DFT results

According to r2SCAN+U, CeICl in P63mc, #186 has an incompressibility of 13 GPa.
According to r2SCAN+U, Li6Mn2O5F3 in Cc, #9 has an incompressibility of 99 GPa.
At the DFT-r2SCAN level, Mn3IrSi in P213, #198 shows an incompressibility of 147 GPa.
At the DFT-PBEsol level, CoPd9Tl2As2 in Cmm2, #35 shows an incompressibility of 165 GPa.
According to r2SCAN+U+rVV10, CuSiF6·4H2O in P21/c, #14 has an incompressibility of 34 GPa.
At the DFT-PBEsol level, AuIn2Sn in P-3m1, #164 shows an incompressibility of 63 GPa.
According to DFT-r2SCAN, Mg2BPN4 in I-4, #82 has an incompressibility of 207 GPa.
At the DFT-r2SCAN level, MoCrC in Pna21, #33 shows an incompressibility of 214 GPa.
At the DFT-r2SCAN level, VRu3Ge2 in P4/nmm shows an incompressibility of 246 GPa.
According to r2SCAN+U, BaGe2VO6 in C2/c has an incompressibility of 104 GPa.
At the DFT-r2SCAN level, ZnBeWMoN4 in Pm shows an incompressibility of 280 GPa.
According to DFT-r2SCAN, NaMnCuAsTe in P3m1 has an incompressibility of 40 GPa.
At the r2SCAN+rVV10 level, MgCo2P2 in I4/mmm, #139 shows an incompressibility of 158 GPa.
At the DFT-r2SCAN level, Fe3Co3Pt2 in R-3m, #166 shows an incompressibility of 200 GPa.
At the r2SCAN+U level, CsCr2OsO6 in P63/mcm, #193 shows an incompressibility of 55 GPa.
At the DFT-r2SCAN level, Mn3CTe in P-4m2, #115 shows an incompressibility of 70 GPa.